First-principles data

[optB88-vdW] tetragonal MoPtNi2 in I4/mmm: density of states within about 0.4 eV of the Fermi level = 0.869 states/eV per atom